Computed values

adsorbate-free Cu(111), one impact of a neutral 5 eV F atom, normal incidence, aimed 0.1 Å from the topmost Cu atom, impact parameters 0.10 Å to top-layer Cu and 1.36 Å to Cu lying 2.1 Å below the top, slab temperature 0 K, at maximum force on the projectile | DFT (r2SCAN) (remark: not checked against measurements; one trajectory, not a mean) | system potential energy measured from that of the unperturbed target and the free projectile: 3.44 eV
F-passivated 2×1 Si(100) surface with each dimer atom capped by a single F, one impact of a neutral 35 eV Ar atom, incident along the normal, aimed at a point 0.1 Å from the highest Si atom, on a line that passes 0.59 Å from F 1.5 Å above the top and 0.10 Å from Si at the top, slab at 0 K, at the moment of the greatest force on the projectile | RPBE on r2SCAN geometries (remark: not checked against measurements; one trajectory, not a mean) | system potential energy measured from that of the unperturbed target and the free projectile: 11.83 eV